Computed values

When neutral F in an interstitial position in Pb2SeTe (Pmmn, No. 59) (vs. pure elements, 32 atoms/cell) is calculated with vdW-DF3-opt1 (remark: doubtful: it includes the strain energy of another functional's geometry), the formation enthalpy is -2.2 eV.
When a neutral Cd vacancy defect (next to 2 S and 2 Se) in Cd3Zn3S4Se2 (P1, No. 1) (vs. pure elements, 36 atoms/cell) is calculated with PBEsol+D3 (remark: doubtful: it includes the strain energy of another functional's geometry), the formation enthalpy is 3.8 eV.
When neutral Ne in an interstitial position in KTlSe2 (I4/mcm, No. 140) (vs. pure elements, 32 atoms/cell) is calculated with PBEsol, the formation enthalpy is 1.2 eV.
We ran rVV10 on a neutral Te vacancy defect (site 5 of 7) in W2Mo2STe7 (P3m1, No. 156) (vs. pure elements, 36 atoms/cell) (remark: doubtful: a reported test of magnetic order or of stability may not show what is said of it) and found that its formation enthalpy is 1.9 eV.